{"compound": "(001)-oriented tetragonal Rb₄OBr₂ surface", "space_group": "I4/mmm", "system": "film 8.5 angstroms in thickness", "method": "optPBE-vdW", "conduction band minimum below the vacuum level [eV]": 2.00}
{"compound": "TiS3", "space_group": "Cmcm", "system": "sheet, 1 layer", "method": "revTPSS", "conduction band minimum below the vacuum level [eV]": 5.05}